DFT results

| crystal | system | method | remark | bond length C-H [Å] | bond length C-S [Å] | height above the adsorbate-free surface's top heavy atom [Å] |
|---|---|---|---|---|---|---|
| clean NiSi(010) (Pnma setting, b the shortest axis) | C atom (bonded to 3 H and S) of intact adsorbed MeSH, adsorbate coverage of 0.89 per nm² | r2SCAN+rVV10 | the thin slab distorts; the surface is metastable, as it has a lower form; at best metastable, as a reacted form is lower | 1.09 | 1.82 | 3.2 |